Calculated properties

Calculations on the TiN/o-Hf<sub>0.5</sub>Zr<sub>0.5</sub>O<sub>2</sub>/TiN stack in short circuit ((001)-oriented Pca2_1 film, Ti-terminated (111) electrodes) (8 cation planes thick, ordered alloy, rock-salt TiN strained to fit the film, abrupt single-domain model, polarization counted from cubic fluorite, with 1/2 N added for each outermost cation at its top interface, at the top electrode) with RPBE on r2SCAN+rVV10 geometries (remark: the same calculation in r2SCAN+rVV10 missed its lab check; a band edge is near the Fermi level in r2SCAN+rVV10, so carriers may spill into the film; includes any change in the interface's bonding) yield a change in the electron barrier on polarization switching (pointing away from the electrode minus toward it) of 0.74 eV.
With PBEsol with a finer k-mesh on r2SCAN+rVV10 geometries, we obtain for a short-circuited W(001)/Hf<sub>0.5</sub>Zr<sub>0.5</sub>O<sub>2</sub>(001)/W(001) capacitor with the film in the ferroelectric Pca2_1 phase (thickness 8 cation planes, chemically ordered alloy, bcc-W strained in plane to the ferroelectric, atomically sharp interfaces, monodomain, polarization with respect to the cubic fluorite phase) (remark: the same calculation in r2SCAN+rVV10 missed its lab check; the electrode is strained by up to 5.2%; includes any change in the interface's bonding) a change in the electron barrier on polarization switching (pointing away from the electrode minus toward it) of -0.19 eV.
Calculations on a wurtzite Al<sub>0.67</sub>Sc<sub>0.33</sub>N(0001) film sandwiched between two Rh(111) electrodes under short-circuit boundary conditions (t<sub>FE</sub> = 8 cation layers, ordered alloy (minority-cation zigzag chains), Rh (fcc) strained to the FE, abrupt interfaces, single domain) with PBEsol with a finer k-mesh on r2SCAN+rVV10 geometries (remark: the same calculation in r2SCAN+rVV10 missed its lab check; includes any change in the interface's bonding) yield a change in the electron barrier on polarization switching (pointing away from the electrode minus toward it) of -0.08 eV.
With TASK on r2SCAN+rVV10 geometries, we obtain for a shorted FeCAP made of (001)-oriented Pca21 Hf<sub>0.5</sub>Zr<sub>0.5</sub>O<sub>2</sub> and Mo(110) electrodes (8 cation planes thick, ordered alloy, bcc Mo strained to fit the film, abrupt single-domain model, polarization counted from cubic fluorite, with 1 O removed for each outermost cation at its top interface, at the top electrode) (remark: the same calculation in r2SCAN+rVV10 missed its lab check; includes any change in the interface's bonding) a change in the electron barrier on polarization switching (pointing away from the electrode minus toward it) of 1.14 eV.
Calculations on a shorted FeCAP made of (111)-oriented Pca21 Hf<sub>0.5</sub>Zr<sub>0.5</sub>O<sub>2</sub> and Ru(0001) electrodes (6 cation planes thick, ordered alloy, hcp Ru strained to fit the film, abrupt single-domain model, polarization counted from cubic fluorite, with 1/4 O removed for each outermost cation at its top interface, at the top electrode) with TASK on r2SCAN+rVV10 geometries (remark: the same calculation in r2SCAN+rVV10 missed its lab check; includes any change in the interface's bonding) yield a change in the electron barrier on polarization switching (pointing away from the electrode minus toward it) of -0.20 eV.
With spin-polarized r2SCAN+rVV10 on geometries relaxed without spin, we obtain for a shorted capacitor of tetragonal (P4mm) PbTiO3 (001) between SrO-ended SrRuO3(001) electrodes (17 cation planes thick, ending in TiO2, cubic perovskite SrRuO3 strained to fit the film, abrupt single-domain model, with Zr in place of all the outermost cations at its top interface, at the bottom electrode) (remark: the same calculation in r2SCAN+rVV10 missed its lab check; sensitive to spin; a band edge is near the Fermi level in r2SCAN+rVV10, so carriers may spill into the film; carriers spilled into the film in r2SCAN+rVV10, so barriers and fields reflect a pinned band edge, not the interface; includes any change in the interface's bonding) a change in the electron barrier on polarization switching (pointing away from the electrode minus toward it) of 1.89 eV.
Calculations on a wurtzite Al<sub>0.67</sub>Sc<sub>0.33</sub>N(0001) film sandwiched between two Pt(111) electrodes under short-circuit boundary conditions (8 cation planes thick, ordered alloy with zigzag chains of the rarer cation, at -1% biaxial strain, fcc Pt strained to fit the film, abrupt single-domain model) with RPBE on r2SCAN+rVV10 geometries (remark: the same calculation in r2SCAN+rVV10 missed its lab check; includes any change in the interface's bonding) yield a change in the electron barrier on polarization switching (pointing away from the electrode minus toward it) of -0.34 eV.